First-principles data

With r²SCAN+D3(BJ), we obtain for ordered Cd0.6Hg0.4Te(100) (#44) (4.6 Å slab) a calculated smallest direct gap of 1.993 eV. With PBEsol, we obtain for Cs5HBr4 (I4/mmm) an elastic Debye temperature of 116.9 K. With HSE12s, we obtain for ordered CdS0.2Te0.8 (#119) a calculated band gap of 1.49 eV. Calculations on CeIS(001) (#61) (3.7 Å slab) with PBEsol yield a largest spin moment on one atom of 0.954 μB.